thallium copper zirconium sulfide TlCuZrS3 (Cmcm, orthorhombic), neutral V_{Cu}, Cu-rich
functional: DFT (r2SCAN)
formation energy E_f: 0.9 eV

iron palladium phosphide FePdP (P-62m, hexagonal)
functional: DFT (r2SCAN)
net spin moment: 0.0 μB/atom

cadmium beryllium telluride Cd2Be5Te7 (I-4m2, tetragonal)
functional: r2SCAN+rVV10
calculated density: 5.40 g/cc
energy relative to the most stable decomposition products: 46 meV/atom
atomisation energy per atom: 3.26 eV/atom

zirconium germanide ZrGe (Cmcm, orthorhombic)
functional: DFT (r2SCAN)
net spin moment: 0.0 μB/atom

Li4O6TeZn(011) (Fdd2, orthorhombic)
functional: DFT (r2SCAN)
remark: may be polar
E_surf: 0.9 J/m²

Al5BeCu4LiMg9Te20 (I-4, tetragonal)
functional: r2SCAN+rVV10
formation enthalpy: -0.7 eV/atom

Ac2Te3 (Fddd), no spin
functional: r2SCAN+rVV10
calculated density: 6.11 g/cc
atomisation energy per atom: 4.84 eV/atom

FeNi8Ga3 (P4/mmm)
functional: DFT (r2SCAN)
formation enthalpy: -0.3 eV/atom